| formula | space group | case | method | remark | energy of substitution [eV] |
|---|---|---|---|---|---|
| orthorhombic Ga₃Rb | F222 | Si_Ga center (4-fold site), 1 out of 18 | PBE+D3 | doubtful: it includes the strain energy of another functional's geometry | 0.78 |